## ordered PbHf0.5Ti0.5O3 (#123)
PBEsol results
remark: doubtful
ΔH_f: -2.50 eV per atom

## anti-ThCr2Si2-type La2BiO2
r2SCAN+rVV10 results
remark: doubtful: it includes the strain energy of another functional's geometry
ΔH_f: -3.01 eV per atom

## K2Al2SO3 (#166)
SevenNet-0 (machine-learned potential) results
ΔH_f: -2.24 eV per atom

## GdYO3 (P3m1)
PBEsol results
ΔH_f: -3.60 eV per atom